First-principles data

The (Si_B–C_B) defect complex in hexagonal BN (at the measured lattice, charge +1, spin 1/2, about C1 symmetry, nucleus: B with 3 N at 1.43 to 1.46 Å, 2.64 Å from the atom with the most spin) was studied in r2SCAN on HSE06 geometries (remark: in a test radical the isotropic part was over 25% off the all-electron value), where its ¹¹B Fermi contact term A_iso equals -1.58 MHz and its ¹¹B anisotropic hyperfine constant b (A∥ = a + 2b) equals -0.69 MHz.